[r2SCAN] Cs₂TlGaF₆ (Fm3̄m, #225): net magnetic moment = 0.00 μB/atom